1. TiO2(101) (anatase, clean surface), ordered monolayer of the amine C4H11N (R-NH2 → RNH2*, R = butyl), molecular coverage 3.45 nm⁻², 2 per periodic cell: rev-vdW-DF2 (remark: this kind of calculation missed its lab check; such tilts were far too large) average tilt of the tails away from the perpendicular to the surface 63 degrees
2. W at the Σ7 (321)/[-111] symmetric tilt GB in bcc Mo, 0.93 nm² per solute atom: r2SCAN (remark: only its sign was checked against measurements) solute-induced change in the work of separation per solute atom in the Rice-Wang model, lowest-energy site on either fracture surface (negative = embrittling) -0.02 eV, work of separation with solute minus that without, per area (solute at the most stable site of either fracture surface) 0.00 J/m^2
3. IrCl(CO)3* + Zn(C2H5)* → Zn(C2H5)Cl* + Ir(CO)3* on Ir(111): harmonic transition-state theory on r2SCAN+rVV10//rev-vdW-DF2 (remark: the same calculation in rev-vdW-DF2 missed its lab check on barriers; a bond is so stretched that an adsorbate may be little more than its pieces; no saddle, and the path may rise further) lg(k_rev/s⁻¹) at 300 °C, site-normalised, unit coverages 11.9
4. otherwise H-passivated Si(001)-2×1 surface, reaction Si3H8(g) → Si2H5* + SiH3* (dissociative adsorption) at neighbouring atoms of two dimers in one row (bare Si and bare Si), 2.36 nm² supercell: RPBE//r2SCAN+rVV10 (remark: r2SCAN+rVV10 missed its lab check on barriers) activation barrier relative to the adsorbed state 0.19 eV, saddle-point energy relative to the separated reactants 0.53 eV, reverse barrier 2.49 eV, maximum uphill energy along the reaction pathway, from any state to any later one 0.53 eV
5. H at an interstitial site in a-In2O3, avg. over sites: HISS (remark: a learned potential made the glass; not checked against measurements) charge transition level ε(+1/-1) below the CBM with the -1 state restricted to the hydride -1.08 eV
6. Al3Sc [Pm-3m], vacancy-mediated migration of Ta, substitutional on the Al site, paired with an Al vacancy, chemical potentials limited by the elemental phases or spontaneous vacancy formation, competing compounds neglected: optB86b-vdW on r2SCAN geometries (remark: the same calculation in r2SCAN missed its lab check; sensitive to the numerical settings; diffusion in real samples may be far faster) activation energy of diffusion with equilibrium vacancies, Al-rich 2.79 eV, activation energy of diffusion with equilibrium vacancies, Sc-rich 2.15 eV
7. AlN, S–vacancy defect pair (S_N–V_Al), charge -2, atom: N with 3 Al at 1.78 to 1.80 Å, 2.1 Å from the defect: HSE06 ΔSCF on r2SCAN geometries (remark: such values missed their lab check) ΔE_B(N 1s) relative to the perfect crystal -2.69 eV
8. gas-phase ion-pair formation e⁻ + BHMe2 → BMe2⁺ + H⁻ + e⁻: ωB97M-V//ωB97X-D3(BJ) (remark: not checked against measurements) 0 K thermochemical limit for the reaction 9.56 eV